Calculated properties

crystal & symmetry & system & method & result \\
\hline
Ag3 Au2 (100) & Fdd2 & film 9.7 angstroms in thickness & PBEsol & vacuum work function 4.86 eV \\
Ba1 Pd1 Sn3 & I4mm & - & HSE06 & calculated bandgap 0.00 eV \\
MnPt2Se6 & C2/m & sheet, 2 layers & HSEsol & electron affinity 5.14 eV \\
S4 Se4 V1 W3 & Cm & point defect Vac_W (q = 0) (site 1 of 3), 24-atom simulation cell & r²SCAN & mean density of states in a window of roughly ±0.4 eV centred on EF 0.403 states/eV per atom \\
Gd2CoAl4Ge2 & I4/mmm & (101) surface, 8.0 Å film & PBEsol & mean density of states in a window of roughly ±0.2 eV centred on EF 0.628 states/eV per atom; degree of spin polarisation around EF -10.84 %; largest atomic spin magnetic moment 7.066 Bohr magnetons \\
HfNbMnCo & F-43m & (110) surface, 4.3 Å film & r²SCAN & calculated bandgap 0.00 eV \\
Hf2V3W4 & Immm & - & PET-MAD-S 1.6 (machine-learned potential) & ΔEf -0.03 eV atom⁻¹ \\
Ag1 Ca1 La1 Se3 & P2_1/m & point defect V_Se (q = 0) (next to 1 Ag), 24-atom host supercell, chemical potentials taken from the elemental phases & PBEsol & formation energy 3.25 eV \\
Pd8AgZn2 & C2/m & - & r²SCAN & ΔEf -0.27 eV atom⁻¹ \\
KAlS2 & C2/c & (001) surface, 10.1 Å film & HSE06 & VBM depth below vacuum 6.34 eV \\
lithium zinc phosphate & I-4 & point defect Sn_P, substitution level 1/5 & r²SCAN & net spin magnetic moment per cell 1 Bohr magnetons; largest atomic spin magnetic moment 0.179 Bohr magnetons \\
La10 O3 Sn4 & I4/mmm & - & r²SCAN & a 5.008 Å; cell length c 37.25 Å \\